DFT results

| compound | space group | method | average electron effective mass [m0] | experiment |
|---|---|---|---|---|
| Cs2K2HgSb2 | R-3m | HLE16 | 0.55 | - |
| titania | P3121 | GLLB-SC | 1.40 | TiO2 (anatase, I41/amd): electron mass = 1 m_e (single crystal) |